DFT results

formula & space group & functional & ⟨d⟩ from the Se site to its 5 NNs [Å] \\
\hline
AgSbSe & #12 & r²SCAN & 2.833 \\